HSE06 hybrid DFT predicts that IrVCaGe2 [I-4m2] has a magnetization M of 0.33 μB/atom. r2SCAN meta-GGA gives AlAu4U [F-43m] a magnetization M of 0.50 μB/atom. r2SCAN meta-GGA gives CeRbS2 [R-3m] (+2.25% shear strain between [11-20] and [0001]) a magnetization M of 0.25 μB/atom. WC predicts that Cu7Co3 [C2/m] has a magnetization M of 0.45 μB/atom.